{"compound": "TiBi2", "system": "(101) slab, ~9 Å thick, outermost Bi replaced by Sb", "method": "mBEEF", "electronic density of states near the Fermi level (within about 0.2 eV) [states/eV per atom]": 0.661}